Simulation summary

Formula & Case & Method & Result \\
\hline
hydroxylated α-Al2O3(0001), with 15.3 bridging OH per nm², then modified (OH replaced by Cl: 0.7 per nm²) & recoil ejection of Cl from the surface, kick along the outward normal to the Cl atom, which has 1 Cl-Al bond to the surface and is outermost, 1.37 nm² cell at 0 K, one trajectory after a recoil of 6.358 eV & r²SCAN molecular dynamics & ΔE_pot at 8.8 fs 0.22 eV; ΔE_pot at 17.8 fs 0.57 eV; ΔE_pot at 26.8 fs 0.90 eV; ΔE_pot at 37.3 fs 1.35 eV; ΔE_pot at 46.3 fs 1.77 eV; ΔE_pot at 56.8 fs 2.22 eV \\
O/Cu(111) at a coverage of 6.1 atoms/nm² & recoil ejection of CuO from the surface, kick along the outward normal to the group CuO as a whole with ligands that it shared with its neighbours, which has 9 Cu-Cu and 2 O-Cu bonds to the surface and whose Cu lies 1.13 Å below the highest atom, 0.66 nm² cell at 0 K, one trajectory after a recoil of 7.654 eV & r²SCAN molecular dynamics & ΔE_pot at 13.5 fs 1.01 eV; ΔE_pot at 26.33 fs 1.82 eV; ΔE_pot at 42.09 fs 2.07 eV; ΔE_pot at 61.57 fs 3.36 eV; ΔE_pot at 80.65 fs 3.42 eV; ΔE_pot at 98.5 fs 4.34 eV \\